First-principles data

Compound	Space group	System	Method	Remark	E_form [eV]
BaCoSe2O8	R-3, no. 148	neutral interstitial fluorine, vs. pure elements, 36 atoms/cell	PBEsol	-	-0.56
Sr2Rh4NiSb3	P-4m2, no. 115	neutral strontium on the rhodium site (site 3 of 3), vs. pure elements, 30 atoms/cell	HSE06	doubtful: it includes the strain energy of another functional's geometry	1.45